Computed values

When baddeleyite (ZrO<sub>2</sub>) (at 7.5 GPa) is calculated with r2SCAN, the ΔH relative to P42/nmc is -6.060 meV/atom. When TiS<sub>2</sub> (P6<sub>3</sub>/mmc) (at 4 GPa) is calculated with r2SCAN (remark: doubtful: it includes the strain energy of another functional's geometry), the ΔH relative to P42/nmc is -175.6 meV/atom. We ran MACE-MPA-0 (machine-learned potential) on HfO<sub>2</sub> (Pbca) (at 8 GPa) and found that its ΔH relative to P42/nmc is -12.28 meV/atom.